- Al7PAs4Sb2 (R3m): DFT-PBEsol Debye temperature from elastic constants 356.1 K
- Ta2CrOs (P4/mmm): HISS Debye temperature from elastic constants 403.6 K
- ZnMg3Se2Te2 (Pmm2): DFT-r2SCAN Debye temperature from elastic constants 227.8 K
- CaCoIn (Pnma): DFT-PBEsol Debye temperature from elastic constants 264.1 K